Compound	Space group	Case	experimental value	Theory	Result
rhombohedral AuBa₂O₂Br	R-3m, rhombohedral	-	-	r2SCAN+rVV10	total magnetic moment per atom 0.0 μ_B/atom
D022 TiAl3	I4/mmm	(112) surface	-	r2SCAN+rVV10	vacuum work function 4.3 eV
elemental silicon	-	-	-	DFT-r2SCAN	formation enthalpy 0.0 eV/atom
hexagonal vanadium diboride	-	-	formation enthalpy -0.704 eV/atom (298 K)	r2SCAN+rVV10	formation enthalpy -0.8 eV/atom